Calculated properties

Task: estimate the PBEsol against the same mixture result for HfMo8Ga (space group No. 166) (compare: mixture).
Answer: energy in PBEsol above the mixture of its competing phases 70 meV per atom